DFT results

- Pd4 Ru2 Sc3 Zr3 in I4/mmm, tetragonal, -1.6% (110) biaxial strain: DFT (PBEsol) electronic density of states near the Fermi level (within about 0.4 eV) 0.690 states/eV per atom, strain energy Es 6.851 meV/atom, ⟨σ∥⟩ (tension positive) -4.041 GPa
- Au2 Bi2 Si1 in P21/m, monoclinic: HSE06 hybrid DFT electronic density of states near the Fermi level (within about 0.4 eV) 0.300 states/eV per atom
- Hf2Al in I4/mcm: WC electronic density of states near the Fermi level (within about 0.4 eV) 1.123 states/eV per atom
- Au4 Ba1 Ca1 Si4 in Cmmm, orthorhombic: HSEsol electronic density of states near the Fermi level (within about 0.4 eV) 0.275 states/eV per atom, energy of mixing ΔE_mix (reference states: CaAu2Si2 and BaAu2Si2, both in space group I4/mmm) 12.58 meV/atom
- Co2 Ni2 Pd1 Pt1 in Imm2, orthorhombic: WC electronic density of states near the Fermi level (within about 0.4 eV) 1.424 states/eV per atom, spin polarisation of the electronic states near the Fermi level -71.51 %, maximum site-projected spin moment 1.885 μB
- In2 Ti2 Zn1 Zr1 in I4/mmm, tetragonal: HSE06 hybrid DFT electronic density of states near the Fermi level (within about 0.4 eV) 0.610 states/eV per atom
- Au8 Fe1 Mn1 Sc2 in I4/mmm, tetragonal: DFT (PBEsol) electronic density of states near the Fermi level (within about 0.4 eV) 0.533 states/eV per atom, spin polarisation of the electronic states near the Fermi level -30.86 %, GH 39.23 GPa, VRH Young's modulus 108.1 GPa, highest Γ-point phonon frequency of the simulation cell 255.9 cm⁻¹, maximum site-projected spin moment 3.951 μB
- Ag4Cu4Bi3Sb in P-43m: DFT (PBEsol) electronic density of states near the Fermi level (within about 0.4 eV) 0.357 states/eV per atom, highest Γ-point phonon frequency of the simulation cell 177.2 cm⁻¹, energy of mixing ΔE_mix (reference states: AgCuSb and AgCuBi, both in space group F-43m) 0.123 meV/atom
- Lu1 P1 Pt1 in Amm2, orthorhombic: r2SCAN meta-GGA electronic density of states near the Fermi level (within about 0.4 eV) 0.334 states/eV per atom
- VPd3 in P4/mmm: LDA (VWN) electronic density of states near the Fermi level (within about 0.4 eV) 1.014 states/eV per atom
- Cs2BiSbN2 in Cm: TM electronic density of states near the Fermi level (within about 0.4 eV) 0.597 states/eV per atom
- Pd2 Si1 in P4/nmm, tetragonal: r2SCAN meta-GGA electronic density of states near the Fermi level (within about 0.4 eV) 0.159 states/eV per atom
- AlB2-type HfB2 in P6/mmm: DFT-LDA electronic density of states near the Fermi level (within about 0.4 eV) 0.093 states/eV per atom
- Au4 Ba1 Ca2 Sr1 Zn4 in C2/m, monoclinic: HSE06 hybrid DFT electronic density of states near the Fermi level (within about 0.4 eV) 0.488 states/eV per atom, energy of mixing ΔE_mix (reference states: BaCaAu2Zn2 and SrCaAu2Zn2, both in space group P-3m1) 2.448 meV/atom
- Ge1 In1 Sn4 Te6 in C2/m, monoclinic: DFT (PBEsol) electronic density of states near the Fermi level (within about 0.4 eV) 0.260 states/eV per atom, GH 25.62 GPa, VRH Young's modulus 65.19 GPa, highest Γ-point phonon frequency of the simulation cell 138.3 cm⁻¹, polycrystalline Poisson's ratio ν (Hill average) 0.272, polycrystalline P-wave velocity 3.514 km/s
- Ag3 Ba1 Sn1 in Fmm2, orthorhombic: optB88-vdW electronic density of states near the Fermi level (within about 0.4 eV) 0.440 states/eV per atom